Computed values

crystal; symmetry; case; method; remark; result; measured
Sc8Sn4S15N; I4/mmm; -; SCAN; doubtful: the average over energy may be far from the value at the Fermi level itself, and can even change the other way; electronic density of states near the Fermi level (within about 0.4 eV) 0.260 states/eV per atom; -
Al1 In3 P2 Sb2; Cmm2, No. 35; tin on the antimony site, 1 in 8; r2SCAN+SOC; doubtful: it includes the strain energy of another functional's geometry; substitution energy 1.11 eV; -
Mo4AlS8; I-4m2; (001) surface, 9.7 Å film; HSE06; -; highest spin moment of any atom 0.256 μ_B; -
Sc2Ni2Zn; -; (010) film, about 8 Å thick (on the ordered crystal's own axes), with Pt for the outermost Ni; HISS; -; net magnetization 0.09 μB per atom; -
Hg3 S2 Se2 Zn1; Cmm2, No. 35; bismuth on the zinc site, 1 in 4; AM05; -; "calculated largest eigenvalue gap in the neighborhood of the Fermi level 0.343 eV; calculated energy gap between occupied and unoccupied states 0.000 eV"; -
PdAg4Zn5; P4/mmm; -; r2SCAN; -; "lattice parameter a 3.123 Å; c lattice constant 15.57 Å; theoretical density 9.457 g/cm³; mean nearest-neighbour distance 2.690 Å; minimum interatomic distance 2.628 Å"; -
Al4As3Sb; Cm; Ga substituting for Al (site 3 of 6), 1 in 24; LDA; doubtful: it includes the strain energy of another functional's geometry; substitution energy 0.39 eV; -
Cu6 Ni1 Pt1; C2/m, No. 12; -; HSE06; doubtful: it includes the strain energy of another functional's geometry; ΔHf -0.04 eV per atom; -
Cu8 Ti1; I4/mmm, No. 139; platinum on the copper site (next to 10 Cu and 2 Ti), 1 in 24; r2SCAN-L; doubtful: it includes the strain energy of another functional's geometry; substitution energy -1.31 eV; -
Hf1 O4 V1; P2/c, No. 13; (010)-oriented surface, 10.2 Å film; r2SCAN+D3(BJ)-ATM; doubtful: it includes the strain energy of another functional's geometry; specific surface energy 1.16 J m-2; -
Ti3RhZn2; P4mm; (110) surface, 8.8 Å film; HSE12s+SOC; -; calculated band gap 0.00 eV; -
Ag3 Al4 Ba2 Zn1; P-4m2, No. 115; neutral silver antisite on the aluminum site (site 1 of 3), 40-atom cell; rev-vdW-DF2; -; electronic density of states near the Fermi level (within about 0.4 eV) 0.600 states/eV per atom; -
Ba1 Cu1 O2; P3_121, No. 152; (10-10)-oriented surface, 11.4 Å film; r2SCAN+rVV10; -; electronic density of states near the Fermi level (within about 0.2 eV) 0.445 states/eV per atom; -
Al4 Cu1 Rh5; P4/mmm, No. 123; (110)-oriented surface, 6.3 Å film; r2SCAN; -; specific surface energy 2.17 J m-2; -
Pt5 Se9 Te1; Cm, No. 8; two-dimensional crystal, 1 layer; HSE06+D3(BJ); doubtful; conduction band minimum below the vacuum level 4.25 eV; -
Ti7Nb3Ga3Sb3; P-62m; neutral Sb vacancy, 32-atom cell, from the pure elements; PET-OMat-S (machine-learned potential); -; ΔEf 3.51 eV; -
Zr2Co2Sn; Cmmm; (110) surface, 7.4 Å film; r2SCAN; -; "mean nearest-neighbour distance 2.525 Å; film thickness t from the outermost nuclear positions 5.944 Å; minimum interatomic distance 2.446 Å"; -
NiAs-type TiSe; P63/mmc; V substituting for Ti, 1 in 18; r2SCAN; -; electronic density of states near the Fermi level (within about 0.4 eV) 0.692 states/eV per atom; -
Ba2 Ga1 P1 Sn1; P-1, No. 2; -; HSE06; -; "calculated largest eigenvalue gap in the neighborhood of the Fermi level 0.276 eV; calculated energy gap between occupied and unoccupied states 0.276 eV"; -
As3 Au1 La2 Rh4; P-4m2, No. 115; neutral rhodium vacancy (site 3 of 3), 30-atom cell, from the pure elements; PET-MAD-S 1.6 (machine-learned potential); -; ΔEf -0.20 eV; -
Ag2 Co5 Ni1; Cm, No. 8; neutral cobalt vacancy (site 1 of 5), 24-atom cell; r2SCAN; -; "electronic density of states near the Fermi level (within about 0.4 eV) 0.845 states/eV per atom; spin polarisation in the vicinity of the Fermi level -68.02 %; total magnetization of the cell 27.96 μ_B; highest spin moment of any atom 1.961 μ_B"; -
Ir1 Ni1 O6 Sr3; R-3c, No. 167; neutral iridium self-interstitial, 44-atom cell; PBEsol; doubtful: the moment doesn't fit the electron count, so bands are partly filled on this k-mesh; "electronic density of states near the Fermi level (within about 0.4 eV) 0.536 states/eV per atom; spin polarisation in the vicinity of the Fermi level -25.20 %; total magnetization of the cell 9.536 μ_B; highest spin moment of any atom 1.459 μ_B"; -
SrBi2O6; P-31m; Ru substituting for Bi, 25% Ru; r2SCAN; -; "calculated largest eigenvalue gap in the neighborhood of the Fermi level 0.345 eV; calculated energy gap between occupied and unoccupied states 0.345 eV"; undoped SrBi2O6 (PbSb2O6 type, P-31m): band gap 1.93 eV
Sc2N; R-3m; (11-20) surface, 4.8 Å film; r2SCAN; -; work function 3.09 eV; -